SiOCH, modeled as methylated amorphous SiO2 with 2.8 Si-CH3 and 1.4 OH per nm², bis(ethylcyclopentadienyl)ruthenium adsorbed on a full inhibitor layer of tris(dimethylamino)(methyl)silane (bound by SiMe(NMe2)3 + H* → SiC5H15N2* + C2H7N; 0.7 per nm²), A = 1.45 nm² per cell by transition-state theory on HSE06-D3(BJ)//r²SCAN+rVV10 (remark: not checked against measurements; one patch of a glass that a learned potential made; the slab may have a lower form; with estimated vibrations) => Arrhenius activation energy of molecular desorption (250 °C) 0.67 eV, log10 of the rate constant of molecular desorption in s⁻¹ (150 °C) 10.2, log10 of the rate constant of molecular desorption in s⁻¹ (250 °C) 11.8, log10 of the rate constant of molecular desorption in s⁻¹ (350 °C) 12.8